- bare, unpassivated (100) MgO, surface O atom (bonded to 5 Mg, and to Si of the adsorbate; 0.1 Å above the adsorbate-free surface's top heavy atom) beside intact adsorbed SiH2(NEt2)2, surface concentration Γ = 0.57 nm⁻²: r2SCAN+rVV10 shortest bond length O-Mg 2.19 Å, longest bond length O-Mg 2.27 Å, bond length O-Si (to the adsorbate) 1.73 Å